Simulation summary

aluminum arsenate (space group #4); DFT (LDA) (remark: doubtful); direction-averaged hole mass m$_h$ (harmonic mean) 3.421 m_0
Sr$_2$CoPdN (space group #123), Hf incorporated on the Sr sublattice (Hf$_{Sr}$), 1 in 12; r2SCAN+rVV10+SOC (remark: doubtful: it includes the strain energy of another functional's geometry); substitution energy E$_{sub}$ -0.46 eV
Ag$_2$Cu$_5$ (100) surface (space group #139), 4.1 Å film; MACE-MPA-0 (machine-learned potential); surface formation energy 1.22 J m-2
AlAsSe$_3$ (space group #12); r2SCAN+D3(BJ); calculated largest energy gap near the Fermi level 1.058 eV; calculated energy gap between occupied and unoccupied states 1.058 eV